Simulation summary

With PBEsol on HSE06 geometries, we obtain for Ta on Hf's site next to interstitial N in monoclinic HfO2 (P21/c) (charge -3, spin 1/2, about C1 symmetry) a total spin-up minus spin-down population of the Hf atoms of 0.17 electrons, a total spin-up minus spin-down population of the N atoms of 0.04 electrons, a total spin-up minus spin-down population of the O atoms of 0.25 electrons and a total spin-up minus spin-down population of the Ta atoms of 0.54 electrons.
With HSE06 hybrid DFT, we obtain for the Ti-Sr pair (Ti_{Hf}–Sr_{Hf}) in HZO (HfZrO4) (Pc, No. 7) (ferroelectric orthorhombic phase with alternating (001) planes of Hf and Zr, q = -1, S = 1/2, near-C1 symmetry) (remark: this charge is never the stable one) a total spin-up minus spin-down population of the Hf atoms of -0.02 electrons, a total spin-up minus spin-down population of the O atoms of 1.00 electrons, a total spin-up minus spin-down population of the Sr atoms of 0.02 electrons, a total spin-up minus spin-down population of the Ti atoms of 0.00 electrons and a total spin-up minus spin-down population of the Zr atoms of -0.01 electrons.